Calculated properties

When a Zn atom (neighbours O at 1.96, 1.97, 2.01 and 2.17 Å; nearest metal Ga at 2.99 Å; 2.08 Å from the defect) at an O vacancy (charge +1; the missing O was bonded to 1 In, 1 Ga and 2 Zn; nearest metals Ga at 1.8 Å, Zn at 2.1 Å, Zn at 2.1 Å, In at 2.7 Å and In at 3.2 Å) in amorphous InGaZnO₄ is calculated with r²SCAN (remark: a learned potential made the glass; this form is never the stable one in HSE06), the net s spin on the atom (in its PAW sphere) is 0.017 electrons, the net p spin on the atom (in its PAW sphere) is 0.016 electrons and the net d spin on the atom (in its PAW sphere) is 0.010 electrons.